DFT results

BClBrI in P21/m, -1% biaxial strain in the (010) plane / HSE06+D3 / lattice parameter a: 6.648 Å / b: 7.394 Å / lattice parameter c: 6.684 Å / density: 2.909 g/cm3 / average nearest-neighbour interatomic distance: 1.866 Å / shortest Cl–neighbor distance in the first coordination shell: 1.728 Å
KBe2F5 in C2, uniaxial strain ∥ [001]: +0.5% / HSE06 hybrid DFT / lattice parameter a: 8.059 Å / b: 4.504 Å / lattice parameter c: 6.104 Å / density: 2.285 g/cm3 / average nearest-neighbour interatomic distance: 1.675 Å / shortest F–neighbor distance in the first coordination shell: 1.491 Å
CaMgCo4 in F-43m / DFT (PBEsol) / lattice parameter a: 6.930 Å / density: 5.990 g/cm3 / average nearest-neighbour interatomic distance: 2.582 Å / shortest Mg–neighbor distance in the first coordination shell: 2.872 Å / maximum first-shell Mg–neighbour separation r_max: 3.001 Å
CrNi6Sb in P4/mmm, uniaxial strain ∥ [110]: -0.8% / DFT (PBEsol) / lattice parameter a: 3.587 Å / lattice parameter c: 7.173 Å / density: 9.463 g/cm3 / average nearest-neighbour interatomic distance: 2.476 Å / shortest Sb–neighbor distance in the first coordination shell: 2.525 Å / maximum first-shell Sb–neighbour separation r_max: 2.616 Å
Pd2Se3 in R-3m, at 2 GPa / r²SCAN+rVV10 / lattice parameter a: 3.688 Å / lattice parameter c: 23.59 Å / density: 8.065 g/cm3 / average nearest-neighbour interatomic distance: 2.518 Å / shortest Pd–neighbor distance in the first coordination shell: 2.483 Å / maximum first-shell Pd–neighbour separation r_max: 2.659 Å
ordered Mg0.25Cd0.25Zn0.5O in P3m1 / r2SCAN meta-GGA / lattice parameter a: 3.317 Å / lattice parameter c: 10.84 Å / density: 5.328 g/cm3 / average nearest-neighbour interatomic distance: 1.991 Å
Co5PdAl6 in Cmmm, uniaxial strain ∥ [010]: +1% / DFT (PBEsol) / lattice parameter a: 4.055 Å / b: 12.24 Å / lattice parameter c: 5.704 Å / density: 6.602 g/cm3 / average nearest-neighbour interatomic distance: 2.449 Å / shortest Al–neighbor distance in the first coordination shell: 2.434 Å
Hf6Zn4InPb in I4/mmm, +3% biaxial strain in the (001) plane / r2SCAN meta-GGA / lattice parameter a: 4.491 Å / lattice parameter c: 23.35 Å / density: 11.67 g/cm3 / average nearest-neighbour interatomic distance: 2.900 Å / shortest Pb–neighbor distance in the first coordination shell: 3.176 Å / maximum first-shell Pb–neighbour separation r_max: 3.220 Å